Computed values

Task: estimate the RPBE result for the Σ25 (430)[001] symmetric tilt CSL boundary in FCC rhodium (remark: the same calculation in r2SCAN missed its lab check).
Answer: grain boundary energy 1.274 J/m²

Q: What does PBEsol give for the Σ13 (510)[001] symmetric tilt grain boundary in C11b MoSi2 (remark: not checked against measurements)?
A: The grain boundary energy is 1.647 J/m².

Task: estimate the r2SCAN result for the Σ41 (443)[1-10] symmetric tilt grain boundary in CsCl-type RhAl (remark: not checked against measurements; a lower structure may exist).
Answer: grain boundary energy 1.683 J/m² and excess volume per area 0.51 Å

Q: What does PBEsol give for the Σ37 (610)[001] symmetric tilt grain boundary in CsCl-type IrAl (remark: not checked against measurements)?
A: The grain boundary energy is 1.242 J/m².

Task: estimate the PBEsol result for the Σ9(552)/(1̄1̄2)[11̄0] asymmetric tilt grain boundary of fcc iridium (remark: the same calculation in r2SCAN missed its lab check).
Answer: grain boundary energy 1.579 J/m²

Q: What does r2SCAN give for the Σ9 (771)/(-5-57)[1-10] asymmetric tilt grain boundary in diamond-cubic Si (remark: not checked against measurements; a lower structure may exist; may depend on the cell's size)?
A: The grain boundary energy is 0.524 J/m² and the excess volume per area is 0.12 Å.

Q: What does RPBE give for the (031) twin interface in TiSi₂ (C54 structure) (with a the shortest axis and c the longest) (remark: not checked against measurements)?
A: The grain boundary energy is 0.669 J/m².

Q: What does RPBE give for [11̄00](1 1 2̄ 11) STGB of hcp Ru (remark: the same calculation in r2SCAN missed its lab check)?
A: The grain boundary energy is 1.934 J/m².

Q: What does r2SCAN give for the Σ9 (111)/(-1-15)[1-10] asymmetric tilt grain boundary in fluorite CoSi2 (remark: not checked against measurements)?
A: The grain boundary energy is 1.015 J/m² and the excess volume per area is 0.25 Å.

Task: estimate the PBEsol result for the Σ35 (513)[11-2] symmetric tilt grain boundary in bcc Ta (remark: the same calculation in r2SCAN missed its lab check; may depend on the cell's size).
Answer: grain boundary energy 1.589 J/m²

Q: What does PBEsol give for the Σ21 (4-21)[11-2] symmetric tilt grain boundary in bcc Mo (remark: the same calculation in r2SCAN missed its lab check)?
A: The grain boundary energy is 2.127 J/m².

Task: estimate the r2SCAN result for the sigma 13 symmetric [1̄11] tilt grain boundary on the (431) plane of face-centred cubic Cu (remark: this method missed its lab check).
Answer: grain boundary energy 0.94 J/m² and excess volume per area 0.28 Å

Task: estimate the RPBE result for the fcc Al asymmetric tilt GB (Σ = 5, boundary planes (110) and (71̄0), tilt axis [001]) (remark: the same calculation in r2SCAN missed its lab check).
Answer: grain boundary energy 0.526 J/m²

Q: What does RPBE give for a (404̄5) twin in TaN (WC prototype) (remark: not checked against measurements; a lower structure may exist)?
A: The grain boundary energy is 2.082 J/m².

Task: estimate the r2SCAN result for the asymmetric Σ3 [11̄0] tilt grain boundary with (775̄)/(1̄ 1̄ 11) boundary planes in fcc Au (remark: this method missed its lab check).
Answer: grain boundary energy 0.28 J/m² and excess volume per area 0.25 Å

Q: What does r2SCAN give for the Σ27 (115)[1-10] symmetric tilt grain boundary in fluorite NiSi2 (remark: not checked against measurements)?
A: The grain boundary energy is 0.723 J/m² and the excess volume per area is 0.12 Å.